amorphous InGaZnO4, O atom (neighbours Zn at 1.93 Å (which has 4 O), In at 2.07 Å (5 O), In at 2.11 Å (4 O); 3.02 Å from the defect) at an O vacancy (charge +1; the missing O was bonded to 2 In and 2 Zn; nearest metals In at 2.1 Å, Zn at 2.4 Å, In at 2.4 Å, Zn at 2.8 Å and Zn at 3.8 Å)
functional: r2SCAN
remark: not checked against measurements; a learned potential made the glass; it may ionize in a larger cell; this form is never the stable one in HSE06
¹⁷O isotropic hfcc: -71.0 MHz
¹⁷O HFC tensor principal value of least magnitude: -63.1 MHz
¹⁷O hyperfine tensor eigenvalue of second-largest magnitude: -63.6 MHz
¹⁷O hyperfine principal value (largest in magnitude): -86.4 MHz